Simulation summary

CoSb2O6 in P42/mnm / r²SCAN, corrected for spin-orbit coupling / enthalpy of formation: -1.5 eV atom⁻¹
Li3NiCoMnO6 in C2 / LAK / enthalpy of formation: -2.0 eV atom⁻¹
Tl₂SnS₃ in C2/m / DFT (r2SCAN) / enthalpy of formation: -0.5 eV atom⁻¹
B₆P in R3̄m / r²SCAN+rVV10 / enthalpy of formation: -0.3 eV atom⁻¹ [lab value: formation enthalpy -129.7 kJ/mol (298 K, from white phosphorus; uncertainty up to 25 kcal/mol; assumed Debye temperature used, vapour equilibrium)]
corundum-type Ti₂O₃ in R3̄c / LAK / enthalpy of formation: -3.2 eV atom⁻¹ [lab value: formation enthalpy -1520.9 kJ/mol (β, 298 K)]
ThCr2Si2-type BaPd₂As₂ / hybrid DFT (HSE06) / enthalpy of formation: -0.9 eV atom⁻¹
In₄(P₂S₆)₃ in P2₁/c / optB86b-vdW / enthalpy of formation: -0.4 eV atom⁻¹
UAs₂ in P4/nmm / vdW-DF2 / enthalpy of formation: -0.8 eV atom⁻¹ [lab value: formation enthalpy -252 kJ/mol (298 K)]
antifluorite Li₂Se in Fm3̄m / vdW-DF-cx / enthalpy of formation: -1.3 eV atom⁻¹ [lab value: formation enthalpy -417 kJ/mol (CaF2 structure (C1), 298 K)]
NiNb2O6 in Pbcn / DFT-PBE / enthalpy of formation: -2.2 eV atom⁻¹
rock-salt HfN / optB86b-vdW / enthalpy of formation: -1.9 eV atom⁻¹ [lab value: formation enthalpy -88.2 kcal/mol (B1, 298 K)]
Th₂S₃ in Pnma / PET-OMATPES (a learned potential that was trained on r²SCAN), at its own relaxed structure and not DFT's / enthalpy of formation: -2.2 eV atom⁻¹ [lab value: formation enthalpy -262 kcal/mol (298 K)]